Calculated properties

| Crystal | Functional | Remark | E_th (thermochemical, 0 K) [eV] |
|---|---|---|---|
| gas-phase dissociative attachment (e + CuCl(PF3) → PF3⁻ + CuCl) | B2GP-PLYP-D3(BJ)//ωB97X-D3(BJ) | not checked against measurements | 2.07 |
| gas-phase electron–AlH2(OH) collision process yielding the AlH(OH)⁺ fragment ion, a neutral H atom and 2 free electrons | CCSD(T)//ωB97X-D3(BJ) | not checked against measurements | 10.65 |
| gas-phase dissociative ionization e⁻ + SiH3(NMe2) → SiH2(NMe2)⁺ + H + 2 e⁻ | B2GP-PLYP-D3(BJ)//ωB97X-D3(BJ) | not checked against measurements | 9.87 |
| reaction Hf(SH)4(g) + e⁻ → Hf(SH)3(g) + SH⁺(g) + 2e⁻ | ωB97M-V//ωB97X-D3(BJ) | not checked against measurements | 14.51 |